NbF₅ + CH₃CH(CH₃)OH → Nb(CH₃CH(CH₃)O)F₄ + HF (protonolysis, gas phase) was studied in CCSD(T)//ωB97X-D3(BJ) (remark: the same calculation in ωB97M-V missed its lab check on transition metals' reaction enthalpies), where its molar reaction enthalpy ΔrH at T = 298 K equals -14.0 kJ mol⁻¹.

The reaction O-[C3H9Si]* + MoOF4 → O-MoOF3* + [C3H9Si]F at a full inhibitor layer of (dimethylamino)trimethylsilane (bound by SiMe3(NMe2) + H* → SiC3H9* + C2H7N; 2.8 per nm²) on amorphous SiO₂ film surface with an areal OH density of 4.1/nm² (1.45 nm² cell) was studied in rev-vdW-DF2//r²SCAN+rVV10 (remark: not checked against measurements; an unconfirmed saddle; one patch of a glass that a learned potential made; the slab has a lower form), where its transition-state energy relative to the separated reactants equals 0.83 eV and its ETS − EIS, with the adsorbed state as initial state (IS) equals 1.22 eV.

the gas-phase dissociative electron attachment e⁻ + NiCp(OH) → Ni(OH)⁻ + Cp was studied in ωB97M-V//ωB97X-D3(BJ) (remark: not checked against measurements; a ground state's spin is unsure), where its thermochemical reaction threshold ΔE(0 K) equals 2.45 eV.

Within transition-state theory on r²SCAN+rVV10, the reaction [C2H6N]* + Ru(C6H6)(chd) → [C2H6N]Ru(C6H6)* + chd (Ru(C6H6)(chd) = (benzene)(1,3-cyclohexadiene)ruthenium) at a full inhibitor layer of bis(dimethylamino)dimethylsilane (bound by SiMe2(NMe2)2 → SiC4H12N* + C2H6N*; 1.1 per nm²) on clean (100) surface of TiN (1.78 nm² cell, gas at 10 Pa) (remark: not checked against measurements; a spectator ligand has slipped on or left its metal; from a constrained structure, not a true saddle; its electronic state is in doubt; the true top may be higher; with estimated vibrations) is found to have a common logarithm of the net per-site reaction rate in s⁻¹ at 150 °C, competition from other reactions ignored of -24.8, a common logarithm of the net per-site reaction rate in s⁻¹ at 250 °C, competition from other reactions ignored of -20.2 and a common logarithm of the net per-site reaction rate in s⁻¹ at 350 °C, competition from other reactions ignored of -17.1.

A C-on-O substitution complexed with a H interstitial in monoclinic hafnium(IV) oxide (P2₁/c) (charge 0, spin 1/2, on the O site with 3 Hf at a mean 2.08 Å, about C1 symmetry, nucleus: Hf with 6 O at 2.08 to 2.21 Å, 1 C at 2.18 Å and 1 H at 2.24 Å, 2.18 Å from the atom with the most spin) was studied in DD-PBE0 on HSE06 geometries (remark: this charge is never the stable one), where its Voronoi spin population of the atom equals 0.015 electrons.

Within scalar-relativistic LDA, an isolated neutral Pd–Re atom pair (lowest electronic state found, relative to the separate atoms) (remark: not checked against measurements; lacks spin-orbit coupling, which matters here) is found to have an interatomic potential at 1.8 Å of 1.323 eV, an interatomic potential at 2 Å of -2.172 eV and an interatomic potential at 2.2 Å of -3.219 eV.

the (41-52) twin boundary of WC-structured TaN was studied in r²SCAN (remark: not checked against measurements; a lower structure may exist), where its work of separation per unit area equals 3.42 J/m^2.

Within HSE06 on r²SCAN geometries, an In atom (neighbours O at 2.08, 2.16, 2.16 and 2.29 Å; H at 1.79 Å; nearest metal In at 2.99 Å; 1.79 Å from the defect) at interstitial H (charge -1; as H on metal; nearest metals In at 1.8 Å, In at 2.1 Å, Zn at 2.6 Å, Ga at 3.1 Å and In at 3.2 Å) in amorphous multicomponent oxide with In, Ga and Zn cations in a mole ratio of 3:1:2 (remark: such values missed their lab check, which had only other elements; a learned potential made the glass; usually not the lowest form at this charge) is found to have a ¹¹⁵In NQCC (C_Q) of -211 MHz and an asymmetry parameter of the nuclear quadrupole interaction of 0.57.

Within HSE, a P-on-O substitution in beta-gallium sesquioxide (charge 0, spin 1/2, on the O site with 3 Ga at a mean 1.91 Å, about Cs symmetry, nucleus: P with 3 Ga at 2.20 to 2.28 Å, part of the defect and with the most spin) (remark: this charge is never the stable one) is found to have a Voronoi spin population of the atom of 0.666 electrons, an integrated s spin density inside the atomic PAW sphere of 0.024 electrons, a l = 1 component of the spin population in the atom's PAW sphere of 0.378 electrons and a d-projected spin magnetization within the atom's PAW sphere of -0.001 electrons.

Within HSE06 (partly with r²SCAN force constants) + T-matrix and Boltzmann transport, substitutional Br in diamond (carbon) (charge +1, no free-carrier scattering, 1e20 defects/cm³, 300 K, relaxation-time approximation) (remark: the same calculation in r2SCAN missed its lab check on dopants that give free carriers; from a small supercell, whose images affect the defect strongly; the force constants are rough) is found to have a frequency below which phonons carry 50% of the heat of 5.0 THz and a phonon MFP at 50% thermal conductivity accumulation of 570 nm.

The reaction N-H* + SiH2(NEt2)2 → N-SiH(NEt2)2* + H2 (SiH2(NEt2)2 = bis(diethylamino)silane) on a-Si₃N₄ with an areal density of 4.3 per nm² for NH₂ and 4.3 per nm² for NH (2.33 nm² cell) was studied in ωB97M-V//r²SCAN+rVV10 (remark: not checked against measurements; its edge-sharing tetrahedra may be unusually reactive; one patch of a glass that a learned potential made; the slab has a lower form), where its adsorbed-product state energy with respect to the isolated reactants equals -1.07 eV, its reaction energy including product desorption, relative to the separated reactants equals -0.95 eV, its ΔE, separated reactants → separated products, annealed surface equals -1.50 eV and its desorption energy of the gaseous by-product equals 0.12 eV.

Within GGA-PBEsol, W–vacancy pair on the Al sublattice in hexagonal intermetallic Al₅W (P6₃22) (remark: the same calculation in r2SCAN missed its lab check on diffusion in compounds; a lower path may exist) is found to have a migration barrier perpendicular to the c axis of 1.88 eV, an activation enthalpy of diffusion perpendicular to c, ΔHf + ΔHm, at stoichiometry and 300 °C of 4.61 eV, an in-plane (basal) migration barrier Em (reference: lowest metastable intermediate on the path) of 1.36 eV, a migration barrier along c of 2.22 eV, an Ea of diffusion along [001], formation energy included, stoichiometric material at 300 °C of 4.96 eV and an Em (∥ c) from the lowest metastable minimum on the path of 1.75 eV.

An O atom (neighbours Ga at 1.86 Å (which has 3 O), Zn at 1.98 Å (4 O), In at 2.21 Å (6 O), In at 2.23 Å (6 O); 3.27 Å from the defect) at an O vacancy (charge +1; the missing O was bonded to 3 In and 1 Ga; nearest metals Ga at 1.8 Å, In at 2.3 Å, In at 2.6 Å, In at 2.7 Å and In at 3.7 Å) in amorphous multicomponent oxide with In, Ga and Zn cations in a mole ratio of 3:2:1 was studied in HSE06 on r²SCAN geometries (remark: not checked against measurements; a learned potential made the glass; this form is never the stable one in HSE06), where its isotropic component of the ¹⁷O hyperfine tensor equals -32.7 MHz, its smallest-magnitude principal value of the ¹⁷O hyperfine tensor equals -25.6 MHz, its intermediate-magnitude principal value of the ¹⁷O hyperfine tensor equals -25.9 MHz and its largest-magnitude principal value of the ¹⁷O hyperfine tensor equals -46.5 MHz.

orthorhombic zirconium copper germanide (ZrCuGe) (Pnma) (r2SCAN structure, axes b < a < c) was studied in r²SCAN, where its Fermi velocity averaged over the Fermi surface equals 3.98 ×10⁵ m/s.

the reaction Ti(CH3)Cl3(g) + 5/2 [AlI3]2(g) + 13/2 H2(g) → Al3Ti(s) + AlCl3(g) + Al(CH3)I2(g) + 13 HI(g) was studied in CCSD(T) with measured sublimation enthalpies and rev-vdW-DF2's formation energy of the solid, where its reaction enthalpy ΔH at T = 298 K equals 13.24 eV.

a perovskite SrTiO₃/LaAlO₃ (111) superlattice (1 and 1 cation planes in turn, stress-free, space group I-4) was studied in r²SCAN+rVV10 (remark: not checked against measurements; its symmetry isn't settled), where its O-projected weight of the valence band edge equals 0.97, its Ti weight at the conduction band minimum (CBM) equals 0.84, its O weight at the conduction band minimum (CBM) equals 0.08 and its La weight at the conduction band minimum (CBM) equals 0.07.

Within binary-encounter-Bethe (BEB) theory on Hartree-Fock orbitals with an ωB97M-V threshold, gaseous CuCl(vtms) (name: chloro(vinyltrimethylsilane)copper) (remark: not checked against measurements; its ionization threshold is unsure; Hartree-Fock's electronic state may differ from DFT's) is found to have a total electron-impact ionization cross section at 70 eV of 21.2 Å², a total electron-impact ionization cross section at 100 eV of 21.0 Å², a total electron-impact ionization cross section at 200 eV of 17.3 Å², a total electron-impact ionization cross section at 500 eV of 10.6 Å² and a total electron-impact ionization cross section at 1000 eV of 6.58 Å².

Within r²SCAN, an O atom (bonded to 4 In at 2.07 to 2.47 Å) in amorphous In₂O₃ (defect-free, quenched sample 1) (remark: such values missed their lab check; a learned potential made the glass) is found to have a ¹⁷O QCC (C_Q) of 5.56 MHz and an asymmetry parameter of the nuclear quadrupole interaction of 0.45.

thermal ALD of Mo on Mo(321) using CpMo(CO)2(η3-C3H5) followed by H₂ (doses: 10 Pa for 2 s then 100 Pa for 10 s, with 5 s purges) was studied in a mean-field microkinetic model on optB88-vdW//rev-vdW-DF2 (worse than guessing on published processes) (remark: this model missed its lab check; every site acts as a step edge in the model; the precursor already loosens a ligand as it lands; the model has no sink for the precursor's carbon, so any that stays limits growth; saturation is unsure, as dense layers rebuild the surface; no growth of Mo, with solid C favoured; that may be false, as this functional puts deposition too far uphill), where its net Mo GPC at 200 °C equals 0.00 atoms/nm², its net Mo GPC at 300 °C equals 0.012 atoms/nm² and its net Mo GPC at 400 °C equals 0.049 atoms/nm².

The reaction MoO2Cl2 → MoO2Cl* + Cl* at a full inhibitor layer of bis(dimethylamino)dimethylsilane (bound by SiMe2(NMe2)2 → SiC6H17N2* + ½ H2; 1.2 per nm²) on bare Pt(111) (1.67 nm² cell) was studied in r²SCAN+rVV10 (remark: not checked against measurements), where its adsorbed-product state energy with respect to the isolated reactants equals -2.46 eV.

Within optB88-vdW//rev-vdW-DF2, Al(CH₃CH(CH₂)CH₃)2Br/Al₃Sc(111) (Al/Sc termination) (remark: the same calculation in rev-vdW-DF2 missed its lab check) is found to have a surface binding energy of the adsorbate, Eb (negative if bound) of -2.04 eV and a formation energy referenced to solid Al and gas-phase HBr, CH₄ and H₂ of 1.74 eV.

Within rev-vdW-DF2, an adlayer of SiCl on the Si termination of NbSi₂(10-12) (1.53 nm² cell) (remark: not checked against measurements; the surface itself rearranges; at best metastable in rev-vdW-DF2) is found to have a ΔEf per adsorbate at θ = 11.1 nm⁻² (ref. SiH₄(g), HCl(g), H₂(g)) of -0.97 eV.

the reaction Ni(dmap)2* → Ni(CH3N(CH2)CH2CH(CH3)O)(dmap)* + H* on Ni(111) (dmap: 1-dimethylamino-2-propoxide) was studied in harmonic transition-state theory on r²SCAN+rVV10//rev-vdW-DF2 (remark: the same calculation in rev-vdW-DF2 missed its lab check on barriers; its magnetic state may differ from rev-vdW-DF2's), where its log10 of the backward rate constant in site⁻¹ s⁻¹ at 300 °C and unit coverages equals 1.6.

the fcc-Cu(111)/R-3m-CaSi₂(11-20) interface (listed from the bottom up, matched at 12:1 surface cells, strained by up to 1.4%, each crystal's close-packed rows turned from the last one's by 1°) was studied in RPBE (remark: the same calculation in r2SCAN missed its lab check; an idealized interface), where its work of adhesion between lower Cu and upper CaSi₂ equals 1.35 J/m^2.